Calculated properties

According to DFT-HSE06, Cd substituting for Al in LaYPd4Al2 (P-6m2) (1 in 8) (remark: doubtful: it includes the strain energy of another functional's geometry) has a ΔE_sub of 1.0 eV. According to DFT-HSE06, a silicon-for-arsenic substitution (Si_As) (site 5 of 5) in In8PAs7 (Pmm2, no. 25) (1 in 14) (remark: doubtful: it includes the strain energy of another functional's geometry) has a ΔE_sub of 2.0 eV. According to PET-OMat-S (machine-learned potential), a sodium-for-zirconium substitution (Na_Zr) in B33 ZrAl (1 in 12) has a ΔE_sub of 2.2 eV. At the rVV10 level, a bismuth-for-selenium substitution (Bi_Se) in TaPtSe2Te2 (P-3m1, no. 164) (1 in 8) shows a ΔE_sub of 0.5 eV. According to PET-MAD-S 1.6 (machine-learned potential), a gallium-for-zinc substitution (Ga_Zn) in HfZrZn4 (F-43m, no. 216) (1 in 16) has a ΔE_sub of -0.6 eV. At the r2SCAN+D3(BJ) level, a chlorine-for-selenium substitution (Cl_Se) (site 4 of 4) in BeZn3Se4 (R3m, no. 160) (1 in 16) shows a ΔE_sub of 1.7 eV. According to SevenNet-l3i5 (machine-learned potential), an iodine-for-sulfur substitution (I_S) (site 2 of 2) in YAgS2 (P212121, no. 19) (1 in 16) has a ΔE_sub of 0.7 eV. According to r2SCAN+D3(BJ)-ATM, a cesium-for-barium substitution (Cs_Ba) in Ba2AuAg3Sn4 (C222, no. 21) (1 in 6) (remark: doubtful: it includes the strain energy of another functional's geometry) has a ΔE_sub of 2.2 eV. At the MACE-MPA-0+D3(BJ) (machine-learned potential) level, a silicon-for-zinc substitution (Si_Zn) in ilmenite-type ZnTiO3 (R-3, no. 148) (1 in 8) shows a ΔE_sub of -1.6 eV. At the r2SCAN+D3(BJ)-ATM+SOC level, a selenium-for-antimony substitution (Se_Sb) (site 1 of 5) in InGa5AsSb5 (P3m1, no. 156) (1 in 20) (remark: doubtful: it includes the strain energy of another functional's geometry) shows a ΔE_sub of 0.0 eV. At the WC level, a lithium-for-zinc substitution (Li_Zn) (site 2 of 4) in Cd2Zn4STe5 (P1, no. 1) (1 in 8) (remark: doubtful: it includes the strain energy of another functional's geometry) shows a ΔE_sub of -0.1 eV. At the DFT-HSE06 level, a chlorine-for-oxygen substitution (Cl_O) (site 3 of 3) in Ba4AgAuO6 (Cmcm, no. 63) (1 in 12) (remark: doubtful: it includes the strain energy of another functional's geometry) shows a ΔE_sub of 1.7 eV. At the OFR2 level, Cs substituting for Ba in BaNiO3 (P63mc) (1 in 6) (remark: doubtful) shows a ΔE_sub of 4.7 eV. According to rVV10, a chlorine-for-tellurium substitution (Cl_Te) (site 2 of 2) in Ga8Te2Se5S (P1, no. 1) (1 in 4) has a ΔE_sub of -0.6 eV. At the r2SCAN+rVV10 level, a cadmium-for-silver substitution (Cd_Ag) in AgAl4 (I4/mmm, no. 139) (1 in 5) (remark: doubtful: it includes the strain energy of another functional's geometry) shows a ΔE_sub of 0.6 eV. According to DFT-HSE06, a manganese-for-silicon substitution (Mn_Si) (site 2 of 2) in 4H-SiC (1 in 16) (remark: doubtful: it includes the strain energy of another functional's geometry) has a ΔE_sub of 3.7 eV. According to DFT-PBEsol, C substituting for B (9-fold site) in ZrNbB2 (C2) (1 in 14) has a ΔE_sub of 0.9 eV. According to DFT-PBEsol, a nickel-for-silicon substitution (Ni_Si) (site 2 of 3) in beta′-Mg9Si5 (1 in 10) has a ΔE_sub of 0.5 eV. At the DFT-HSE06 level, Sr substituting for La in LaNi2In (P63/mmc) (1 in 8) (remark: doubtful: it includes the strain energy of another functional's geometry) shows a ΔE_sub of 0.9 eV. At the r2SCAN+SOC level, a lead-for-aluminum substitution (Pb_Al) in Ti3Al (I4/mmm, no. 139) (1 in 9) shows a ΔE_sub of 0.6 eV. At the PET-OMat-S (machine-learned potential) level, a chlorine-for-selenium substitution (Cl_Se) in BaLaCuS2Se (Cmcm, no. 63) (1 in 6) shows a ΔE_sub of -0.3 eV. According to DFT-HSE06, Ga substituting for Ge (4-fold site) in La2AgCu4Ge3 (P-4m2) (1 in 12) has a ΔE_sub of 0.1 eV. According to DFT-HSE06, As substituting for Au in NiAuTe4 (P2/m) (1 in 4) (remark: doubtful: it includes the strain energy of another functional's geometry) has a ΔE_sub of 0.6 eV. According to DFT-HSE06, a cobalt-for-platinum substitution (Co_Pt) in L12 TiPt3 (Pm-3m, no. 221) (1 in 24) (remark: doubtful: it includes the strain energy of another functional's geometry) has a ΔE_sub of 1.5 eV.